DFT results

According to PBEsol, MnInSn (space group P4/mbm, tetragonal) has a ΔH<sub>f</sub> of 0.02 eV/atom. According to HSE06, a neutral Ir vacancy (site 2 of 2) in VMoIr6 (space group P-6m2) (24-atom cell, from the pure elements) (remark: doubtful: it includes the strain energy of another functional's geometry) has a formation enthalpy of 3.13 eV.